DFT results

Compound; Symmetry; Case; Method; Surface energy [J/m²]
orthorhombic Cu1 Fr1 O2; Cmcm, No. 63; (100) surface, thickness t = 8.2 Å; GGA-PBEsol; 0.20
orthorhombic ordered InAs₀.₅Sb₀.₅; Pmc2₁, No. 26; (110) surface, thickness t = 7.7 Å; r²SCAN; 0.42
rhombohedral Ni3 Sn4; R-3m, No. 166; (10-11) surface, thickness t = 10.5 Å; r²SCAN; 1.01
hexagonal calcium nitride chloride; P6₃/mmc, No. 194; (11-20) surface, thickness t = 5.4 Å; GGA-PBEsol; 1.03